Calculated properties

r²SCAN ΔSCF on r²SCAN+rVV10 geometries run on adsorbate-free Co (0001) facet, surface Co atom (bonded to 9 Co, and to Al of the adsorbate; level with the adsorbate-free surface's top heavy atom; one of 3 alike) beside reacted AlMe3 (split into CH3Al (on Co) and 2 × CH3 (on Co)), adsorbate coverage of 1.19 per nm² (remark: its lab check passed, but had no case like this; other products may be lower; about the mean of a spin-split line) finished: Co 2p3/2 binding energy shift relative to the substrate peak = -0.05 eV, initial-state contribution to the Co 2p3/2 core-level shift relative to the substrate peak = -0.08 eV, final-state (screening) contribution to the Co 2p3/2 binding energy shift from the substrate line = 0.03 eV